First-principles data

Q: What does PET-OMAD-S (machine-learned potential) give for Mg2Sn2As3 (R3m) (-1% biaxial strain in the (10-10) plane)?
A: The total energy per atom referenced to zero strain is 1.062 meV/atom and the avg. in-plane stress (+ = tension) is -0.699 GPa.

Q: What does SevenNet-0 (machine-learned potential) give for In2GaAlO6 (R3) (+3% biaxial strain in the (0001) plane)?
A: The volume per atom is 11.6 Å³/atom.

Task: estimate the DFT-LDA result for Ga2Al2SiO8 (Cm, #8).
Answer: calculated VBM–CBM gap 3.34 eV

Task: estimate the HSE06@PBE result for anti-K2NiF4-type Ba4Sb2O.
Answer: calculated VBM–CBM gap 1.16 eV